* α-cristobalite SiO2(101) with 4.9 single silanols per nm², reaction O-Hf(C5H5)(NMe2)2* + H2O + H2O → O-Hf(C5H5)(NMe2)(OH)* + HNMe2 + H2O (co-reactant's ligand exchange; following O-H* + HfCp(NMe2)3 → O-Hf(C5H5)(NMe2)2* + HNMe2; the grafted Hf is bonded to one O of the surface), 1.63 nm² cell: r2SCAN+rVV10 (remark: not checked against measurements) E_coads of both molecules before reaction, negative = bound -0.70 eV, reaction energy with both reactants and products at infinite separation -0.51 eV, reaction energy at the most stable site found, from separated reactants to separated products -0.62 eV, reaction energy excluding product desorption (separated reactants to adsorbed products) -1.49 eV, total desorption energy of the two gaseous products 0.98 eV